r2SCAN + SOC run on cuprostibite (Cu₂Sb), r2SCAN structure finished: ballistic conductance per unit area across the (001) plane = 0.540 ×10¹⁵ S/m², ballistic conductance per unit area across the (100) plane = 0.670 ×10¹⁵ S/m², ballistic conductance per unit area across the (110) plane = 0.658 ×10¹⁵ S/m², ballistic conductance per unit area across the (101) plane = 0.628 ×10¹⁵ S/m², ballistic conductance per unit area across the (111) plane = 0.635 ×10¹⁵ S/m²